Compound, Method, Distance to the nearest Ag atom (at the easiest hop's saddle) [Å], Height above the clean surface's outermost atom (at the easiest hop's saddle) [Å], Bader charge (at the easiest hop's saddle) [e], Magnitude of its Hirshfeld spin moment (at the easiest hop's saddle) [μB]
lone O ad-atom on Ag(111), r²SCAN+rVV10, 2.08, 1.22, -0.94, 0.00